First-principles data

Calculations on Ba2Sn3S8 [Pc] with HSE06 yield a formation energy per atom of -1.01 eV atom⁻¹. With HSE06, we obtain for Ba24HfSn7O40 [I-4m2, No. 119] a formation energy per atom of -2.41 eV atom⁻¹. With HSE06, we obtain for strontium tellurate [Pbcn, No. 60] a formation energy per atom of -1.82 eV atom⁻¹. With r2SCAN, we obtain for Ce4Ni3Ga [Pmm2] a formation energy per atom of -0.32 eV atom⁻¹. Calculations on TaOs2 [I4_1/amd, No. 141] with PBEsol yield a formation energy per atom of -0.18 eV atom⁻¹. Calculations on Ti2SnO6 [P-31m, No. 162] with HSE06 yield a formation energy per atom of -2.64 eV atom⁻¹. Calculations on Y2NpRu3 [P4/mmm, No. 123] with r2SCAN yield a formation energy per atom of -0.35 eV atom⁻¹. Calculations on Sc24Hf8N32Br [Cm, No. 8] (non-spin-polarized) with r2SCAN yield a formation energy per atom of -2.02 eV atom⁻¹. With r²SCAN+rVV10, we obtain for Mg16Te15 [I-43m] (no spin) a formation energy per atom of -0.94 eV atom⁻¹. With r2SCAN, we obtain for Nb3AlB8 [P6/mmm] a formation energy per atom of -0.57 eV atom⁻¹. Calculations on SD-Li2PO2N with HSE06+D3 yield a formation energy per atom of -2.08 eV atom⁻¹. Calculations on Sc4AsSe4 [I4/m] with r2SCAN yield a formation energy per atom of -1.81 eV atom⁻¹.